crystal; symmetry; case; method; remark; result
bixbyite In2O3; Ia-3; vacancy of In, charge +1, spin 1, on the In site with 6 O at a mean 2.19 Å, about C1 symmetry, nucleus: O with 3 In at 2.07 to 2.13 Å, 2.98 Å from the atom with the most spin; PBEsol on HSE06 geometries; "a lower, rearranged state exists; the state is in doubt"; "isotropic ¹⁷O hyperfine coupling a -3.86 MHz; axial ¹⁷O hyperfine coupling b (A∥ = a + 2b) -9.38 MHz; quadrupole coupling eQVzz/h of ¹⁷O 3.67 MHz; net spin on the atom (in its Voronoi cell) 0.132 electrons"
gaseous CClBr; -; name: bromochloromethylene; r2SCAN-D4//ωB97X-D3(BJ); -; adiabatic ionization energy 8.73 eV